compound	system	functional	remark	result
bare W(110) slab	C atom (in C10H10Hf; bonded to H, 2 C and Hf; one of 7 alike) of reacted HfCp2Me2 (split into C10H10Hf (on W) and 2 × CH3 (on W)), adsorption density 0.88 nm⁻²	r²SCAN on r²SCAN+rVV10 geometries	other products may be lower	Bader charge of C (ground state) -0.21 e; Bader charge of C (with the core hole, counting its charge) -1.30 e; adsorbate's gain of Bader electrons with the core hole (which overstates the charge transfer) 0.85; range of the initial-state C 1s shifts over the like atoms (highest less lowest) 0.47 eV
a-Ga-Zn-O (cation ratio Ga:Zn = 1:1)	Zn atom (neighbours O at 1.97, 2.00, 2.09, 2.10 and 2.12 Å; nearest metal Ga at 2.88 Å; 4.78 Å from the defect) at an O vacancy (charge +1; the missing O was bonded to 2 Ga and 1 Zn; nearest metals Ga at 1.9 Å, Zn at 2.2 Å, Ga at 2.9 Å, Ga at 3.0 Å and Ga at 3.6 Å)	HSE06 on r²SCAN geometries	not checked against measurements; a learned potential made the glass; the isotropic part lacks core polarization; this form is never the stable one in HSE06	isotropic ⁶⁷Zn hyperfine coupling 8.2 MHz; principal ⁶⁷Zn hyperfine value (smallest in size) 6.8 MHz; principal ⁶⁷Zn hyperfine value (middle in size) 7.7 MHz; principal ⁶⁷Zn hyperfine value (largest in size) 10.1 MHz
interstitial O in a stack of amorphous Al2O3 between W(110) electrodes	2.2 Å from the electrode's outer plane at interface 1, 8.8×10¹³ per cm²	DFT-r2SCAN	one site in one model; unstable Bader basins	number of Bader electrons that the electrode gains from the defect -1.26; Bader charge of the O atom -1.62 e
a-Ga-Zn-O (cation ratio Ga:Zn = 1:5)	O atom (bonded to 1 Ga and 3 Zn; 2.94 Å from the defect) at interstitial H (charge +1; as a hydroxyl; nearest metals Ga at 2.3 Å, Zn at 2.6 Å, Ga at 2.7 Å, Zn at 2.9 Å and Zn at 3.1 Å)	HSE06 on r²SCAN geometries	such values missed their lab check; a learned potential made the glass	quadrupole coupling C_Q of ¹⁷O -3.61 MHz